amorphous InGaZnO4 of low density (4.75 g/cm³), O atom (bonded to 2 In and 1 Ga; 3.64 Å from the defect) at an O vacancy holding two H (charge +2; as one H on metal and a hydroxyl; the missing O was bonded to 1 Ga and 2 Zn; nearest metals Ga at 1.8 Å, Zn at 2.5 Å, Zn at 2.8 Å, In at 3.1 Å and Ga at 3.7 Å) / HSE06 on r²SCAN geometries (remark: such values missed their lab check; a learned potential made the glass; the sign means little, as η is near 1) / NQCC C_Q for ¹⁷O: -3.65 MHz